Simulation summary

r2SCAN ΔSCF predicts that an O atom (neighbours Ga at 1.90 Å (which has 4 O), In at 2.13 Å (5 O), In at 2.14 Å (5 O); 2.67 Å from the defect) at an O vacancy (charge 0; the missing O was bonded to 1 In, 1 Ga and 1 Zn; nearest metals In at 1.8 Å, Zn at 1.9 Å, Ga at 2.3 Å, In at 2.9 Å and In at 3.5 Å) in glassy InGaZnO$_4$ (remark: not checked against measurements; a learned potential made the glass) has an O 1s BE shift vs. mean O BE of the defect-free film of 0.29 eV.

scalar-relativistic PBE0 gives an isolated system of one neutral oxygen atom and one neutral lanthanum atom (lowest electronic state found, classical scattering by the repulsive part of the potential, by centre-of-mass energy) (remark: not checked against measurements) a momentum-transfer cross section at 100 eV of 2.98 Å², a momentum-transfer cross section at 300 eV of 1.90 Å² and a momentum-transfer cross section at 1000 eV of 0.931 Å².